Simulation summary

r²SCAN predicts that an O atom (bonded to 2 In and 1 Ga; 3.75 Å from the defect) at an O vacancy holding one H (charge +1; as H on metal; the missing O was bonded to 1 Ga and 2 Zn; nearest metals Ga at 1.7 Å, Zn at 2.2 Å, Zn at 2.3 Å, Ga at 3.2 Å and Ga at 3.4 Å) in amorphous InGaZnO4 (remark: not checked against measurements; a learned potential made the glass; without the cell's charged background, about 0.2 eV higher per unit of positive charge; with the core hole its sign may differ) has an O 1s BE shift (initial state only) vs. mean O BE of the defect-free film of -0.02 eV and an O 1s binding energy shift in the initial-state approximation, relative to the same atom without the defect of 0.05 eV.